Simulation summary

AlC3Ta4 (space group No. 194)
functional: r²SCAN+D3
energy of formation: -0.60 eV per atom